Computed values

compound & symmetry & theory & ε_inf & RI & Δn & reflectance R (hν < Eg) & high-frequency polarizability α∞ [Å³ per formula unit] \\
\hline
rhombohedral BiLuO3 & R3c & HSE06 & 4.71 & 2.17 & 0.029 & 0.136 & 10.1 \\